First-principles data

Ca4Si3O9(OH)2 (space group Ama2)
functional: r2SCAN meta-GGA
splitting of the top two valence bands: 0.00 eV

TiMo7 (space group P4/mmm)
functional: r2SCAN meta-GGA
Re εr at 633 nm wavelength: -4.3
ε2 at 633 nm: 31

SrAu12 (space group I4/mmm)
functional: r2SCAN meta-GGA
Im ε_inter at ħω = 0.5 eV: 117
Im ε_inter at ħω = 0.75 eV: 53
Im ε_inter at ħω = 1 eV: 35
Im ε_inter at ħω = 1.25 eV: 28
Im ε_inter at ħω = 1.5 eV: 17
Im ε_inter at ħω = 2 eV: 8.8

KSrCuBr4 (space group P2_1/m)
functional: r2SCAN+SOC
VB spin splitting: 0.00 meV
valence-band linear Rashba/Dresselhaus spin-splitting coefficient: 0.00 eV Å
spin-splitting energy ΔE (CB): 0.00 meV
spin-splitting parameter α of the conduction band: 0.00 eV Å

AcOBr (space group P4/nmm)
functional: r2SCAN meta-GGA
hole eff. mass (ab plane): 1.4 mₑ
m*h,∥c: 1.7 mₑ

Pr3MnBi5 (space group P6_3/mcm)
functional: r2SCAN+rVV10
product of resistivity and electron mean free path along the least favourable axis: 53.6 ×10⁻¹⁶ Ω m²
spin polarization of the current: -30 %

Ta2Ni3Ir3 (space group Pmmm)
functional: r2SCAN meta-GGA
N(EF) with SOC: 0.41 per eV per atom
cohesive energy per atom with spin-orbit coupling (SOC): 6.52 eV per atom

CrRuO4 (space group I4_1md), Ru-99 Mossbauer data
functional: r2SCAN meta-GGA
Ru isomer shift relative to Ru metal: -0.06 mm/s
quadrupolar coupling constant at the Ru nucleus: 0.24 mm/s
electric field gradient Vzz at Ru: 3.06 ×10²¹ V/m²
Ru quadrupolar asymmetry parameter ηQ: 0.23

VRu2Zn (space group Cmcm)
functional: r2SCAN meta-GGA
Im ε_inter at ħω = 3 eV: 25
Im ε_inter at ħω = 5 eV: 7.8

Ca2HfTiO6 (space group P21/c)
functional: r2SCAN meta-GGA
elastic stiffness C44: 112 GPa
elastic stiffness C55: 97.8 GPa
elastic stiffness C66: 109 GPa
elastic stiffness C15: 2.1 GPa
elastic stiffness C25: 5.9 GPa
elastic stiffness C35: -7.1 GPa

Y3BiTe2 (space group Immm)
functional: r2SCAN+rVV10
unscreened free-electron (Drude) plasma energy: 4.71 eV
minimum Drude plasma frequency over polarization directions: 4.43 eV
lowest plasmon energy: 1.53 eV
width of the transparent window on the high-energy side of the plasmon: 0.00 eV
total solar absorptance of an opaque surface: 55 %
daylight transmittance of a 10 nm film: 57 %

Sr2UZrO6 (space group P21/c)
functional: r2SCAN+U
hole eff. mass (9° from a): 14 mₑ
hole effective mass along the b axis: 15 mₑ
hole effective mass at 9° from the normal to the ab plane: 28 mₑ